DFT results

crystal	system	theory	remark	result
Mo-substituted orthorhombic Pca2_1 HfO2 (Mo on 12.5% of cation sites) compensated by vacancies on 6.25% of cation sites	stress-free, one quasi-random Hf26Mo4O64 cell, single domain, axis 1 the long one and 3 along the polarization as counted from fluorite	DFT-PBEsol	not checked against measurements	e31 -2.95 C/m²; e32 -2.41 C/m²; e15 -0.64 C/m²; e24 0.57 C/m²
wurtzite AlN with Sc on 41.7% of the cation sites	(0001) film at +2% biaxial strain, one quasi-random Al28Sc20N48 cell, single domain	DFT-r2SCAN	not checked against measurements	e31 -0.78 C/m²; e15 -0.09 C/m²; piezoelectric modulus e31,f of a laterally clamped film -4.64 C/m²
charge-compensated Y/Ge co-doped polar orthorhombic Hf0.5Zr0.5O2 (Pca2_1) with Y on 6.25% and Ge on 3.12% of cation sites and vacancies on 1.56% of O sites	stress-free, one quasi-random Zr15Hf14Y2GeO63 cell, single domain, axis 1 the long one and 3 along the polarization as counted from fluorite	DFT-r2SCAN	not checked against measurements	e31 -1.41 C/m²; e32 -1.33 C/m²; e15 -0.11 C/m²; e24 0.69 C/m²
charge-compensated Gd/Ce co-doped polar orthorhombic Hf0.5Zr0.5O2 (Pca2_1) with Gd on 12.5% and Ce on 6.25% of cation sites and vacancies on 3.12% of O sites	stress-free, one quasi-random Hf13Zr13Gd4Ce2O62 cell, single domain, axis 1 the long one and 3 along the polarization as counted from fluorite	r2SCAN+rVV10	not checked against measurements; the polar phase is strongly distorted; a more distorted form of the stress-free polar phase is lower	e31 1.81 C/m²; e32 0.14 C/m²; e15 0.14 C/m²; e24 1.05 C/m²
polar orthorhombic (Pca21) ZrO2 with Ce on 6.25% of the cation sites	(001) film at -3% biaxial strain, one quasi-random Zr30Ce2O64 cell, single domain, axis 1 the long one and 3 along the polarization as counted from fluorite	DFT (LDA)	not checked against measurements	e31 -0.29 C/m²; e32 -2.05 C/m²; e15 0.12 C/m²; e24 1.01 C/m²
samarium-doped Hf0.5Zr0.5O2 in the polar Pca2_1 phase, Sm on 12.5% of cation sites with compensating V_O on 3.12% of O sites	stress-free, one quasi-random Hf14Zr14Sm4O62 cell, single domain, axis 1 the long one and 3 along the polarization as counted from fluorite	DFT-r2SCAN	not checked against measurements; the polar phase is strongly distorted	e31 -0.15 C/m²; e32 -0.53 C/m²; e15 0.19 C/m²; e24 0.79 C/m²
Ga,Ta-codoped polar orthorhombic Hf0.5Zr0.5O2 (Pca2₁) with 12.5% Ga and 12.5% Ta on the cation sites	stress-free, one quasi-random Hf12Zr12Ga4Ta4O64 cell, single domain, axis 1 the long one and 3 along the polarization as counted from fluorite	DFT (LDA)	not checked against measurements	e31 -2.42 C/m²; e32 -1.92 C/m²; e15 -0.34 C/m²; e24 0.93 C/m²
B4-type AlN with 50% of its cation sites occupied by Sc, columnar dopant ordering along the c axis	stress-free, Al24Sc24N48 cell, single domain	DFT-HSE06	-	e31 -0.86 C/m²; e15 -0.15 C/m²; piezoelectric modulus e31,f of a laterally clamped film -4.55 C/m²
barium-doped ZrO2 in the polar Pca2_1 phase, Ba on 6.25% of cation sites with compensating V_O on 3.12% of O sites	(001) film at -2% biaxial strain, one quasi-random Zr30Ba2O62 cell, single domain, axis 1 the long one and 3 along the polarization as counted from fluorite	r2SCAN+rVV10	not checked against measurements	e31 -0.90 C/m²; e32 -2.29 C/m²; e15 -0.11 C/m²; e24 0.61 C/m²